{"compound": "ordered FrRbAg2Te0.5Se1.5", "space_group": "Cm, monoclinic", "method": "HSE06", "remark": "doubtful: it includes the strain energy of another functional's geometry", "energy of mixing from FrRbAg2Te2 and FrRbAg2Se2 in the P-3m1 structure [meV/atom]": 6.247}